{"compound": "KAc₃GeTe₃", "space_group": "R3m", "method": "r²SCAN+rVV10", "energy of formation [eV per atom]": -1.56}
{"compound": "VSeS(011̄2) surface", "space_group": "R3m", "method": "r2SCAN", "surface energy [J/m²]": 0.22}